DFT results

single Ga atom on freestanding 1T-ZrS2 monolayer with two S vacancies at nearest sites on opposite faces, as adsorbed / r2SCAN+rVV10 (remark: the spin state depends on the k-mesh) / Hirshfeld spin population of Ga, N↑ − N↓: 0.07 μB / spin moment of the whole cell (N↑ − N↓): 1 μB